DFT results

| formula | symmetry | method | result |
|---|---|---|---|
| C8H18N2Se4 | C2/m | rVV10 | mean electron mass 1.42 m_e |
| YTaGa | P4/nmm | HISS | volume 21.8 Å³/atom |